Calculations on missing In atom with H added, near the boundary of amorphous HfO2 on amorphous In2O3 (3.0 Å into the amorphous In2O3 from interface 1) with r²SCAN (remark: one site in one model; includes a wider rearrangement of the stack; not checked against measurements) yield a binding energy of H relative to a free H atom (positive if bound), Fermi level at the CBM of amorphous In2O3 of 6.35 eV.
Calculations on a regular Si-Si bond with added H near the interface of Si4O5N2 on Si(001) (1.0 Å into the Si from interface 1) with r²SCAN (remark: one site in one model; the defect moves or rebonds away from this site; not checked against measurements) yield an energy released on binding a free H atom, with the defect in charge state 0 both before and after of 1.61 eV and an energy required to remove H as a free atom with EF at the bottom of the Si conduction band of 1.61 eV.
Calculations on missing O atom with H added, near the boundary of amorphous Al2O3 on amorphous InGaZn4O7 (0.2 Å into the amorphous InGaZn4O7 from interface 2) with r²SCAN (remark: one site in one model; the passivant doesn't stay bonded at the defect; includes a wider rearrangement of the stack; not checked against measurements) yield an energy released on binding a free H atom, with the defect in charge state +1 both before and after of 3.18 eV.
Calculations on As on Ga's site with added H near the interface of Al2O3 on As-terminated In0.5Ga0.5As(001) (8.3 Å into the In0.5Ga0.5As from interface 1, the upper As-terminated (001) face of In0.5Ga0.5As against Al2O3) with HSE (remark: one site in one model; not checked against measurements) yield an energy released on binding a free H atom, with the defect in charge state 0 both before and after of 1.76 eV.